FeGa2Te4 (P-42m, No. 111), -3.6% uniaxial deformation along [001], cell otherwise fixed
functional: PBEsol+DMFT
remark: not the ground state
largest lasting moment of a d shell in the paramagnet: 2.988 μB
largest instantaneous moment of a d shell: 3.080 μB

AuAg2Zn (C2/m, No. 12)
functional: HSE12s
volume: 16.9 Å³ per atom

Li4AuI2Cl (P2/m)
functional: PBEsol+D3
volume: 20.6 Å³ per atom

WMoSn (I4/mmm, No. 139)
functional: AM05
density of states within about 0.2 eV of the Fermi level: 0.334 states/eV per atom

HfMoSi2C4 (P3m1, No. 156), +2% equibiaxial strain in (0001)
functional: DFT (PBEsol)
remark: without LO-TO splitting
highest zone-center phonon: 869 cm⁻¹

Ir2In2B (Immm, No. 71), under 1.5 GPa
functional: HSE06 hybrid DFT
remark: without LO-TO splitting
highest zone-center phonon: 628 cm⁻¹

CuIn2PSe2 (I-4m2, No. 119)
functional: r2SCAN meta-GGA
lattice constant a: 4.150 Å
lattice constant c: 17.41 Å
density: 5.341 g/cm³
mean distance to the nearest neighbour: 2.489 Å
shortest distance from P to its first shell of neighbours: 2.549 Å
longest distance from P to its first shell of neighbours: 2.549 Å

wurtzite-derived Mg2SbN3 (Cmc21), -2.4% uniaxial strain along [001], other dimensions held
functional: HSE06 hybrid DFT
theoretical band gap: 2.75 eV

LuTaO4 (I4_1/a, No. 88)
functional: MACE-MPA-0+D3(BJ) (machine-learned potential)
formation energy: -3.51 eV per atom

K2NaSb (F-43m, No. 216)
functional: PBE0-1/3
theoretical smallest direct gap: 2.409 eV

V3W5 (Im-3m, No. 229), under biaxial strain of +1.5% in the (110) plane, other dimensions fixed
functional: HSE06 hybrid DFT
density of states within about 0.2 eV of the Fermi level: 0.550 states/eV per atom
energy relative to the unstrained cell: 12.03 meV/atom
mean in-plane stress, positive in tension: 8.191 GPa

AgInSe2O8 (C2/m, No. 12)
functional: mBEEF
volume: 15.6 Å³ per atom

Cd2Sn3O8 (C2/m), at 4.5 GPa
functional: vdW-DF2
volume: 14.6 Å³ per atom

MgC2 (C2/m)
functional: WC
volume: 12.0 Å³ per atom

B19 TiPd (Pmma, No. 51), strained +1.12% in shear between [001] and [100]
functional: OFR2
density of states within about 0.2 eV of the Fermi level: 1.100 states/eV per atom
mean Fermi velocity: 3.109 10⁵ m/s
energy relative to the unstrained cell: 0.191 meV/atom
shear stress: 0.399 GPa

CuGaAl (P4/nmm, No. 129)
functional: DFT-LDA
remark: doubtful: it includes the strain energy of another functional's geometry
energy relative to the F-43m structure: 12.67 meV/atom

ZnAlBO4 (I-4, No. 82), -1.6% equibiaxial strain in (001)
functional: r2SCAN meta-GGA
lowest optical phonon at the zone centre (negative if imaginary): 189.3 cm⁻¹
mean electronic relative permittivity: 2.962
long-wavelength refractive index (mean over directions): 1.721
birefringence (extraordinary less ordinary index): 0.002

KZrTe2 (R3m, No. 160)
functional: MACE-MPA-0 (machine-learned potential)
volume: 32.2 Å³ per atom

LaCoH6 (R-3m, No. 166)
functional: DFT (PBEsol)
remark: without LO-TO splitting
highest zone-center phonon: 1925 cm⁻¹

Na2HgSnS3Te (Cm, No. 8)
functional: r2SCAN50
theoretical band gap: 4.01 eV

SnB2O3Br2 (P31m)
functional: vdW-DF2
remark: without LO-TO splitting
highest zone-center phonon: 1032 cm⁻¹

Ca4La3YZn4 (Cm, No. 8)
functional: SevenNet-0 (machine-learned potential)
bulk modulus: 33 GPa

LaHg3Al (I4mm, No. 107), under biaxial strain of +1% in the (001) plane, other dimensions fixed
functional: HSEsol
theoretical band gap: 0.00 eV

IrCu3 (Pmm2, No. 25)
functional: PET-MAD-S 1.6 (machine-learned potential)
formation energy: 0.08 eV per atom